DFT results

formula; system; method; remark; result
substrate-free HfO2 film with a thickness of 6 cation layers, cut parallel to the (011) plane of the polar Pca21 crystal; 1 O²⁻ relocated to the positive face from the negative face for every 74 Å², 1 by 2 surface cell, polar direction parallel to c; r2SCAN+rVV10; "the same calculation in HSE06 missed its lab check; the k-mesh can miss a band edge"; "IP (bulk VBM, P⁺ surface) 6.30 eV; IE from the bulk valence band edge (P⁻ face) 6.96 eV"
m-Hf0.5Zr0.5O2 (010) slab in vacuum (P21/c, 6 cation layers); alternating Hf/Zr layers, 1 × (3 O → 2 N) substitution per face per 27 Å² cell; HSE06 on r2SCAN+rVV10 geometries; "this method missed its lab check; the k-mesh can miss a band edge"; "bulk-referenced ionization potential on the side with the higher vacuum level 8.95 eV; IP (bulk VBM, lower-vacuum-level side) 6.68 eV"
unsupported 6-cation-layer ZrO2 (100) slab cleaved from the antipolar Pbca phase; indexed with a = 10.1 Å, b = 5.3 Å, c = 5.1 Å, clean slab biaxially strained by -3%; HSE06 on r2SCAN+rVV10 geometries; "this method missed its lab check; the k-mesh can miss a band edge"; IP (bulk VBM, average of both sides) 8.77 eV
6-cation-layer unsupported (112) slab of anatase TiO2 (space group I41/amd); 1 substitutional (NH)_O per 29 Å² of each surface; HSE06 on r2SCAN+rVV10 geometries; "this method missed its lab check; sensitive to the arrangement of H; the k-mesh can miss a band edge"; IP (bulk VBM, average of both sides) 7.95 eV